DFT results

| Compound | Space group | System | Functional | Remark | Result |
|---|---|---|---|---|---|
| Pt2Sn3 | P6_3/mmc, #194 | - | PBE | - | density of states within about 0.4 eV of the Fermi level 0.332 states/eV per atom |
| Ta2NbWO8 | Imm2 | - | PBE | - | density of states within about 0.4 eV of the Fermi level 0.389 states/eV per atom |
| B2NAs | Pm, #6 | - | PBEsol | - | density of states within about 0.4 eV of the Fermi level 0.138 states/eV per atom |
| Ti3Pd5 | P4/mmm | - | vdW-DF | - | density of states within about 0.4 eV of the Fermi level 0.819 states/eV per atom |
| Ag2Cu3Se4 | P-43m, #215 | neutral silver monovacancy (V_{Ag}) (site 2 of 2), 36-atom host supercell | PBE | - | density of states within about 0.4 eV of the Fermi level 0.704 states/eV per atom |
| Li2AgAl | F-43m, #216 | aluminum-site zinc (Zn_{Al}), 1 out of 8 | LDA | - | density of states within about 0.4 eV of the Fermi level 0.327 states/eV per atom |
| SrAl4 | I4/mmm, #139 | strontium-site lanthanum (La_{Sr}), 1 out of 5 | revPBE | - | density of states within about 0.4 eV of the Fermi level 0.328 states/eV per atom |
| ordered Hf0.5Ti0.5SSe | - | hafnium-site bismuth (Bi_{Hf}) in a sheet, dopant: Bi, 16.7% | rev-vdW-DF2 | - | density of states within about 0.4 eV of the Fermi level 0.144 states/eV per atom |
| WRuSi | P31m, #157 | neutral silicon monovacancy (V_{Si}) (9-fold site), 27-atom host supercell | PBEsol | doubtful: the average over energy may be far from the value at the Fermi level itself, and can even change the other way | density of states within about 0.4 eV of the Fermi level 0.826 states/eV per atom |
| Ba3HfPb2O9 | P4/mmm, #123 | neutral antisite hafnium on the barium sublattice (Hf_{Ba}) (site 2 of 2), 30-atom host supercell | r²SCAN | - | density of states within about 0.4 eV of the Fermi level 0.105 states/eV per atom |
| NaTl-type LiZn | Fd-3m | Ga substituting for Zn, 1 in 16 | PBE | - | density of states within about 0.4 eV of the Fermi level 0.314 states/eV per atom |
| CuZn | R-3m, #166 | neutral antisite copper on the zinc sublattice (Cu_{Zn}), 32-atom host supercell | PBEsol | - | density of states within about 0.4 eV of the Fermi level 0.280 states/eV per atom |
| Cu2H | C2/m | neutral Cu vacancy, 36-atom cell | PBE | - | density of states within about 0.4 eV of the Fermi level 0.173 states/eV per atom |
| ordered TiPt3Si3.75Ge0.25 | Cm, #8 | - | r²SCAN | - | density of states within about 0.4 eV of the Fermi level 0.440 states/eV per atom |
| ZrTe2 | P-3m1 | Ta substituting for Zr, under +1.5% of biaxial strain in the (0001) plane, 25% Ta | LDA | - | density of states within about 0.4 eV of the Fermi level 0.438 states/eV per atom |
| GeSiC | P3m1, #156 | neutral antisite carbon on the germanium sublattice (C_{Ge}) (next to 4 C), 24-atom host supercell | PBEsol | - | density of states within about 0.4 eV of the Fermi level 0.216 states/eV per atom |
| MnSb(11-20) slab | P6_3/mmc, #194 | d_slab = 8.0 Å | rev-vdW-DF2 | - | density of states within about 0.4 eV of the Fermi level 0.783 states/eV per atom; spin polarisation near the Fermi level -23.75 %; largest spin moment on one atom 3.325 μB |
| La2Ni5Cu5 | Amm2, #38 | - | PW91 | - | density of states within about 0.4 eV of the Fermi level 0.554 states/eV per atom |
| tetragonal ThSbTe | P4/nmm | Ba at the Th position, 1 out of 8 | r²SCAN | doubtful | density of states within about 0.4 eV of the Fermi level 0.334 states/eV per atom |
| Na2NBr | P-6m2, #187 | nitrogen-site oxygen (O_{N}), 1 out of 8 | revTPSS | - | density of states within about 0.4 eV of the Fermi level 0.313 states/eV per atom |
| Sn2Si4C5Ge | Cm, #8 | - | PBE+D3(BJ) | - | density of states within about 0.4 eV of the Fermi level 0.063 states/eV per atom |
| Au2Ag | Immm | neutral Ag interstitial, 27-atom cell | PBE | - | density of states within about 0.4 eV of the Fermi level 0.276 states/eV per atom |
| pyrite-type PdSe2 | - | palladium-site copper (Cu_{Pd}), 1 out of 8 | vdW-DF-cx | - | density of states within about 0.4 eV of the Fermi level 0.563 states/eV per atom |
| orthorhombic PtSi | Pnma, #62 | neutral silicon self-interstitial (Si_{i}), 32-atom host supercell | PBE | - | density of states within about 0.4 eV of the Fermi level 0.333 states/eV per atom |
| famatinite (Cu3SbS4) | - | - | BLYP | - | density of states within about 0.4 eV of the Fermi level 0.293 states/eV per atom |
| MoSi | P2_13, #198 | - | PBE | doubtful: the average over energy may be far from the value at the Fermi level itself, and can even change the other way | density of states within about 0.4 eV of the Fermi level 0.662 states/eV per atom |
| Ga4N3P | P3m1, #156 | gallium-site magnesium (Mg_{Ga}) (site 2 of 4), 1 out of 16 | PBEsol | - | density of states within about 0.4 eV of the Fermi level 0.056 states/eV per atom |
| ZrReSi | P31m, #157 | zirconium-site hafnium (Hf_{Zr}), 1 out of 9 | LAK | - | density of states within about 0.4 eV of the Fermi level 0.235 states/eV per atom |
| LuTiB2O6 | R-3, #148 | - | PBE | doubtful | density of states within about 0.4 eV of the Fermi level 0.319 states/eV per atom; spin polarisation near the Fermi level 99.46 % |
| ordered TiSi0.625Ge0.375 | P2/m, #10 | - | PBE | - | density of states within about 0.4 eV of the Fermi level 0.570 states/eV per atom |
| NaCl-type SnSb | - | neutral hydrogen interstitial (H_{i}), 32-atom host supercell | r²SCAN | - | density of states within about 0.4 eV of the Fermi level 0.413 states/eV per atom |
| SrLaCuO4 | I4mm, #107 | oxygen-site nitrogen (N_{O}) (next to 1 Cu and 1 La), dopant: N, 5% | PBEsol | - | density of states within about 0.4 eV of the Fermi level 0.298 states/eV per atom |